clean β-Si3N4(0001) slab, surface N atom (bonded to 2 Si, and to B of the adsorbate; 0.3 Å below the adsorbate-free surface's top heavy atom) beside reacted BCl3 (split into BCl2 (on N and Si) and Cl (on Si)), coverage 0.67 per nm² by r2SCAN on r2SCAN+rVV10 geometries (remark: the surface is metastable, as it has a lower form; other products may be lower) => Bader charge of N (ground state) -2.29 e, Bader charge of N (with the core hole, counting its charge) -1.73 e